Relaxed structures from a DFT study of AlI3 adsorbed on Al/Rh-terminated RhAl(110) precovered with 3.0 CH2CHCH2 per nm²

They can include metastable forms and reference structures, such as a clean host or a free molecule. Learned potentials proposed many of the starting structures, and made any amorphous part.

A slab (Al33C9H15I3Rh32), relaxed in rev-vdW-DF2 with the first 32 atoms held:
92
Lattice="10.3569 0 0 -3.4523 9.7646 0 0 0 25" pbc="T T F"
Rh 0.863 1.221 6
Al 3.452 1.221 6
Rh 6.042 1.221 6
Al 8.631 1.221 6
Al 0 3.662 6
Rh 2.589 3.662 6
Al 5.178 3.662 6
Rh 7.768 3.662 6
Rh -0.863 6.103 6
Al 1.726 6.103 6
Rh 4.315 6.103 6
Al 6.905 6.103 6
Al -1.726 8.544 6
Rh 0.863 8.544 6
Al 3.452 8.544 6
Rh 6.042 8.544 6
Al 0 0 8.114
Rh 2.589 0 8.114
Al 5.178 0 8.114
Rh 7.768 0 8.114
Rh -0.863 2.441 8.114
Al 1.726 2.441 8.114
Rh 4.315 2.441 8.114
Al 6.905 2.441 8.114
Al -1.726 4.882 8.114
Rh 0.863 4.882 8.114
Al 3.452 4.882 8.114
Rh 6.042 4.882 8.114
Rh -2.589 7.324 8.114
Al 0 7.324 8.114
Rh 2.589 7.324 8.114
Al 5.179 7.324 8.114
Rh 0.852 1.224 10.168
Al 3.459 1.228 10.237
Rh 6.036 1.215 10.216
Al 8.621 1.202 10.239
Rh 2.602 3.658 10.229
Al 5.186 3.673 10.249
Rh 7.785 3.653 10.164
Rh -0.861 6.11 10.237
Rh 4.323 6.098 10.192
Al 6.914 6.11 10.245
Rh 0.859 8.546 10.198
Rh 6.037 8.541 10.236
Al 0.011 3.666 10.255
Al 1.72 6.088 10.269
Al -1.711 8.545 10.271
Al 3.454 8.539 10.261
Rh 2.653 0.096 12.311
Al 1.663 2.427 12.301
Rh 9.446 2.368 12.317
Al 6.886 2.495 12.261
Al -1.682 4.824 12.297
Rh 6.104 4.949 12.324
Al -3.389 9.725 12.29
Rh 7.781 0.025 12.432
Rh 4.364 2.449 12.393
Rh 0.866 4.847 12.38
Al 3.51 4.886 12.372
Rh 2.571 7.268 12.351
Al 5.114 7.326 12.364
Rh 7.77 7.301 12.412
Al 0.013 7.389 12.406
Al 1.774 9.707 12.351
C 2.5 1.064 14.299
C 9.279 1.897 14.44
C 6.875 5.089 14.392
C 8.609 0.599 14.513
C 3.87 1.531 14.467
H 1.776 1.868 14.537
C 7.793 6.231 14.465
C 7.205 0.474 14.556
C 4.245 2.887 14.576
C 7.341 7.568 14.56
H 6.633 1.399 14.703
Al 2.175 6.907 14.743
H 4.582 0.762 14.785
H 3.478 3.62 14.842
H 7.324 4.164 14.777
H -1.527 6.034 14.766
H 6.282 7.703 14.801
H 2.256 0.169 14.882
H -0.083 1.877 14.896
H 8.689 2.708 14.888
H 5.908 5.285 14.876
H 5.747 9.515 14.869
H 5.233 3.122 14.973
H -2.339 8.296 15.01
H 3.326 9.369 15.054
I 0.874 4.573 15.157
I 0.496 8.202 16.286
I 4.132 6.679 16.443

A slab (Al33C9H15I3Rh32), relaxed in rev-vdW-DF2 with the first 32 atoms held:
92
Lattice="10.3569 0 0 -3.4523 9.7646 0 0 0 25" pbc="T T F"
Rh 0.863 1.221 6
Al 3.452 1.221 6
Rh 6.042 1.221 6
Al 8.631 1.221 6
Al 0 3.662 6
Rh 2.589 3.662 6
Al 5.178 3.662 6
Rh 7.768 3.662 6
Rh -0.863 6.103 6
Al 1.726 6.103 6
Rh 4.315 6.103 6
Al 6.905 6.103 6
Al -1.726 8.544 6
Rh 0.863 8.544 6
Al 3.452 8.544 6
Rh 6.042 8.544 6
Al 0 0 8.114
Rh 2.589 0 8.114
Al 5.178 0 8.114
Rh 7.768 0 8.114
Rh -0.863 2.441 8.114
Al 1.726 2.441 8.114
Rh 4.315 2.441 8.114
Al 6.905 2.441 8.114
Al -1.726 4.882 8.114
Rh 0.863 4.882 8.114
Al 3.452 4.882 8.114
Rh 6.042 4.882 8.114
Rh -2.589 7.324 8.114
Al 0 7.324 8.114
Rh 2.589 7.324 8.114
Al 5.179 7.324 8.114
Rh 0.851 1.223 10.168
Al 3.455 1.231 10.237
Rh 6.033 1.219 10.209
Al 8.621 1.204 10.236
Rh 7.786 3.648 10.171
Rh 2.6 3.66 10.23
Rh -0.869 6.112 10.242
Rh 4.321 6.1 10.196
Al 6.911 6.111 10.245
Rh 0.856 8.544 10.193
Rh 6.036 8.542 10.234
Al 0.009 3.668 10.257
Al 5.186 3.681 10.253
Al 1.716 6.089 10.271
Al -1.716 8.549 10.267
Al 3.448 8.54 10.26
Rh 2.65 0.1 12.316
Al 1.656 2.436 12.307
Rh 9.453 2.366 12.315
Al 6.86 2.484 12.253
Al 8.649 4.823 12.314
Rh 6.109 4.971 12.319
Al -3.398 9.743 12.297
Al 1.75 9.71 12.324
Rh 7.751 0.002 12.42
Rh 4.344 2.462 12.393
Rh 0.844 4.858 12.379
Al 3.503 4.896 12.375
Rh -2.593 7.336 12.406
Rh 2.559 7.277 12.357
Al 5.112 7.333 12.372
Al 0.007 7.385 12.396
C 2.591 0.98 14.345
C 7.109 5.123 14.338
C 7.916 1.328 14.441
C 9.201 1.994 14.445
C 3.944 1.514 14.471
C 7.908 6.356 14.458
H 1.826 1.729 14.624
H 7.031 1.972 14.582
C 4.255 2.887 14.578
C 7.318 7.637 14.555
C 4.277 9.709 14.638
H 7.64 4.244 14.728
H 4.708 0.782 14.763
H 6.118 5.209 14.81
H -1.409 6.255 14.787
Al 2.294 6.865 14.763
H 6.251 7.67 14.788
H 2.433 0.052 14.905
H -0.35 1.375 14.867
H 9.182 2.978 14.921
H 3.458 3.578 14.858
H 5.234 3.174 14.963
H -2.446 8.434 15.008
H 5.119 9.142 15.034
H 3.309 9.378 15.018
I 0.909 4.58 15.149
I 4.234 6.366 16.436
I 0.735 8.227 16.366

A slab (Al33C9H15I3Rh32), relaxed in rev-vdW-DF2 with the first 32 atoms held:
92
Lattice="10.3569 0 0 -3.4523 9.7646 0 0 0 25" pbc="T T F"
Rh 0.863 1.221 6
Al 3.452 1.221 6
Rh 6.042 1.221 6
Al 8.631 1.221 6
Al 0 3.662 6
Rh 2.589 3.662 6
Al 5.178 3.662 6
Rh 7.768 3.662 6
Rh -0.863 6.103 6
Al 1.726 6.103 6
Rh 4.315 6.103 6
Al 6.905 6.103 6
Al -1.726 8.544 6
Rh 0.863 8.544 6
Al 3.452 8.544 6
Rh 6.042 8.544 6
Al 0 0 8.114
Rh 2.589 0 8.114
Al 5.178 0 8.114
Rh 7.768 0 8.114
Rh -0.863 2.441 8.114
Al 1.726 2.441 8.114
Rh 4.315 2.441 8.114
Al 6.905 2.441 8.114
Al -1.726 4.882 8.114
Rh 0.863 4.882 8.114
Al 3.452 4.882 8.114
Rh 6.042 4.882 8.114
Rh -2.589 7.324 8.114
Al 0 7.324 8.114
Rh 2.589 7.324 8.114
Al 5.179 7.324 8.114
Rh 0.852 1.227 10.165
Al 3.458 1.231 10.241
Rh 6.035 1.214 10.224
Al 8.616 1.201 10.237
Rh 2.599 3.665 10.231
Rh 7.78 3.651 10.164
Rh -0.859 6.111 10.229
Rh 4.319 6.097 10.2
Al 6.915 6.109 10.241
Rh 0.859 8.546 10.202
Rh 6.035 8.538 10.224
Al 0.008 3.669 10.252
Al 5.184 3.672 10.256
Al 1.721 6.093 10.28
Al 3.449 8.536 10.27
Al -1.714 8.551 10.257
Rh 2.638 0.096 12.317
Al 1.661 2.438 12.292
Rh 9.445 2.368 12.312
Al 6.879 2.491 12.277
Al -1.693 4.815 12.291
Rh 6.118 4.954 12.323
Al -3.397 9.735 12.27
Rh 7.778 0.012 12.439
Rh 4.35 2.449 12.4
Rh 0.852 4.849 12.38
Al 3.506 4.891 12.393
Rh -2.575 7.339 12.394
Rh 2.562 7.272 12.385
Al 5.117 7.333 12.35
Al 0.002 7.378 12.396
Al 1.766 9.708 12.36
C 2.514 0.975 14.336
C 9.276 1.926 14.437
C 6.864 5.171 14.38
C 8.749 0.566 14.501
C 3.866 1.492 14.467
C 6.974 6.618 14.465
C 7.371 0.292 14.617
H 1.762 1.744 14.593
C 4.188 2.859 14.581
C -2.164 7.318 14.572
H 7.8 4.662 14.673
H 6.051 7.141 14.744
H 4.616 0.753 14.772
H 6.714 1.139 14.848
Al 2.221 6.913 14.81
H 5.997 9.53 14.779
H 2.336 0.068 14.923
H -0.095 2.022 14.9
H 8.586 2.664 14.873
H 3.396 3.56 14.86
H 6.015 4.775 14.945
H -1.271 6.758 14.862
H 5.168 3.114 14.982
H -2.193 8.333 14.967
H 3.618 9.122 15.088
I 0.713 4.692 15.151
I 4.107 6.296 16.508
I 0.862 8.386 16.499

A slab (Al33C9H15I3Rh32), relaxed in rev-vdW-DF2 with the first 32 atoms held:
92
Lattice="10.3569 0 0 -3.4523 9.7646 0 0 0 25" pbc="T T F"
Rh 0.863 1.221 6
Al 3.452 1.221 6
Rh 6.042 1.221 6
Al 8.631 1.221 6
Al 0 3.662 6
Rh 2.589 3.662 6
Al 5.178 3.662 6
Rh 7.768 3.662 6
Rh -0.863 6.103 6
Al 1.726 6.103 6
Rh 4.315 6.103 6
Al 6.905 6.103 6
Al -1.726 8.544 6
Rh 0.863 8.544 6
Al 3.452 8.544 6
Rh 6.042 8.544 6
Al 0 0 8.114
Rh 2.589 0 8.114
Al 5.178 0 8.114
Rh 7.768 0 8.114
Rh -0.863 2.441 8.114
Al 1.726 2.441 8.114
Rh 4.315 2.441 8.114
Al 6.905 2.441 8.114
Al -1.726 4.882 8.114
Rh 0.863 4.882 8.114
Al 3.452 4.882 8.114
Rh 6.042 4.882 8.114
Rh -2.589 7.324 8.114
Al 0 7.324 8.114
Rh 2.589 7.324 8.114
Al 5.179 7.324 8.114
Rh 0.879 1.21 10.197
Al 3.456 1.22 10.239
Rh 6.074 1.195 10.206
Al 0.004 3.659 10.241
Rh 2.565 3.68 10.197
Al 5.181 3.655 10.247
Rh 7.744 3.674 10.202
Rh -0.857 6.097 10.194
Rh 4.321 6.095 10.201
Rh 0.867 8.548 10.197
Rh 6.029 8.553 10.203
Al 8.636 1.22 10.255
Al 1.723 6.1 10.263
Al 6.898 6.096 10.26
Al -1.721 8.549 10.268
Al 3.461 8.55 10.285
Rh -0.833 2.445 12.248
Rh 4.329 2.426 12.237
Rh 2.63 0.022 12.35
Al 1.734 2.465 12.334
Al 6.892 2.461 12.328
Al -1.668 4.848 12.302
Al 3.508 4.837 12.318
Al 5.133 7.347 12.292
Rh 7.738 7.263 12.348
Al -0.048 7.36 12.295
Al -3.408 9.705 12.318
Al 1.767 9.733 12.338
Rh 0.885 4.895 12.427
Rh 6.06 4.883 12.442
Rh 2.572 7.267 12.363
Rh 7.817 0.059 12.482
H -0.318 1.953 14.276
C 1.799 5.523 14.532
C 7.073 5.485 14.511
C 2.244 6.913 14.505
C 7.456 6.893 14.482
C 7.191 0.341 14.647
C 5.742 5.016 14.64
C 0.443 5.122 14.594
C 8.598 0.298 14.662
H 7.873 4.761 14.727
H 2.548 4.764 14.8
H -0.29 5.9 14.836
H 6.699 1.288 14.898
H 4.981 5.75 14.925
H 6.672 7.543 14.89
H 1.487 7.613 14.89
H 5.582 9.081 14.875
H 3.168 9.219 14.917
I 2.824 0.757 15.029
H 5.571 4.016 15.041
H 0.217 4.15 15.03
H -1.951 7.117 14.982
H 3.207 7.071 15.005
C 9.413 1.494 15.091
H 8.753 2.297 15.464
Al 0.455 1.126 16.483
I 7.014 8.769 17.81
I 1.133 3.133 17.861

A slab (Al33C9H15I3Rh32), relaxed in rev-vdW-DF2 with the first 32 atoms held:
92
Lattice="10.3569 0 0 -3.4523 9.7646 0 0 0 25" pbc="T T F"
Rh 0.863 1.221 6
Al 3.452 1.221 6
Rh 6.042 1.221 6
Al 8.631 1.221 6
Al 0 3.662 6
Rh 2.589 3.662 6
Al 5.178 3.662 6
Rh 7.768 3.662 6
Rh -0.863 6.103 6
Al 1.726 6.103 6
Rh 4.315 6.103 6
Al 6.905 6.103 6
Al -1.726 8.544 6
Rh 0.863 8.544 6
Al 3.452 8.544 6
Rh 6.042 8.544 6
Al 0 0 8.114
Rh 2.589 0 8.114
Al 5.178 0 8.114
Rh 7.768 0 8.114
Rh -0.863 2.441 8.114
Al 1.726 2.441 8.114
Rh 4.315 2.441 8.114
Al 6.905 2.441 8.114
Al -1.726 4.882 8.114
Rh 0.863 4.882 8.114
Al 3.452 4.882 8.114
Rh 6.042 4.882 8.114
Rh -2.589 7.324 8.114
Al 0 7.324 8.114
Rh 2.589 7.324 8.114
Al 5.179 7.324 8.114
Rh 0.882 1.208 10.176
Al 5.165 3.634 10.235
Rh 7.759 3.64 10.216
Al -0.003 3.684 10.209
Rh 2.541 3.689 10.2
Rh -0.849 6.09 10.175
Rh 4.308 6.099 10.169
Al 6.9 6.106 10.207
Al -1.736 8.534 10.224
Rh 6.032 8.561 10.169
Al 3.469 1.211 10.275
Rh 6.071 1.204 10.305
Al 8.63 1.239 10.266
Al 1.73 6.132 10.254
Al 3.452 8.549 10.27
Rh 0.861 8.574 10.253
Rh 4.248 2.494 12.25
Rh 7.74 7.297 12.213
Rh 7.878 0.002 12.347
Al 10.347 -0.001 12.326
Al 1.734 2.418 12.305
Rh -0.758 2.57 12.264
Rh 5.989 4.893 12.275
Al 8.53 4.924 12.315
Al -0.015 7.34 12.302
Rh 2.603 7.334 12.306
Al 5.186 7.296 12.319
Al 3.43 4.893 12.352
Rh 0.806 4.968 12.385
Rh -0.999 9.722 12.368
Al 5.233 0.022 12.557
Al 6.894 2.554 12.645
C 0.107 2.835 14.284
C -0.138 4.254 14.417
C -0.193 9.169 14.406
C 5.494 9.75 14.37
C 4.501 0.187 14.493
C 7.669 0.578 14.504
H 9.842 0.583 14.532
C -1.482 9.723 14.541
C 7.285 2.001 14.589
H 1.158 2.616 14.555
C 0.913 5.163 14.595
Al 5.597 5.154 14.649
H -0.109 8.088 14.603
H -1.161 4.582 14.657
H 4.296 1.229 14.779
H 5.602 8.733 14.754
H -2.286 9.039 14.82
H -0.557 2.21 14.883
H 1.871 4.765 14.933
H 3.474 9.648 14.89
H 1.905 0.964 14.959
H 8.016 2.677 15.05
H 0.681 6.164 14.961
I 3.505 7.042 14.952
H 6.339 2.105 15.138
H 1.757 9.507 15.208
I 7.455 6.413 16.012
I 4.386 3.624 16.394
